Computed values

Task: estimate the DFT-r2SCAN result for CaBiOsO₆ (P3̄1c, no. 163).
Answer: energy of formation -1.64 eV/atom

Task: estimate the DFT-r2SCAN result for Ba₂Pt₅Ge₄ (Cmce, no. 64).
Answer: energy of formation -0.78 eV/atom

Task: estimate the DFT-r2SCAN result for HfZrFeGe2 (C2/m).
Answer: energy of formation -0.64 eV/atom

Q: What does DFT-r2SCAN give for Ca3Cu4Sn4 (Immm)?
A: The energy of formation is -0.39 eV/atom.

Q: What does DFT-r2SCAN give for Hf2Pt3Ag (P4mm)?
A: The energy of formation is -0.95 eV/atom.

Task: estimate the DFT-r2SCAN result for La₂CuInS₅ (Pnma, no. 62).
Answer: energy of formation -1.70 eV/atom

Q: What does DFT-r2SCAN give for Ba₃Pd₃Au (C2/m, no. 12)?
A: The energy of formation is -0.62 eV/atom.

Q: What does DFT-r2SCAN give for Y₂PdPtSb₂ (Pm, no. 6)?
A: The energy of formation is -1.30 eV/atom.

Q: What does DFT-r2SCAN give for LaMgZn₁₁ (C2/m, no. 12)?
A: The energy of formation is -0.19 eV/atom.

Q: What does DFT-r2SCAN give for YPd₃In₂ (P3̄m1, no. 164)?
A: The energy of formation is -0.77 eV/atom.

Q: What does DFT-r2SCAN give for NbPd₉Ag₂ (P4/mmm, no. 123)?
A: The energy of formation is -0.20 eV/atom.

Q: What does DFT-r2SCAN give for Nb₄W₄Mo₃ (C2/m, no. 12)?
A: The energy of formation is -0.07 eV/atom.

Task: estimate the DFT-r2SCAN result for SrPt₂InGe (P4/nmm, no. 129).
Answer: energy of formation -0.86 eV/atom

Q: What does r2SCAN+rVV10 give for K₂Au₂PaTe₄ (C2/m, no. 12)?
A: The energy of formation is -0.85 eV/atom.

Task: estimate the DFT-r2SCAN result for Cs₂MgGeO₄ (Pc, no. 7).
Answer: energy of formation -2.17 eV/atom

Task: estimate the DFT-r2SCAN result for Ba₂Sr₆PdPt (Fm3̄m, no. 225).
Answer: energy of formation -0.35 eV/atom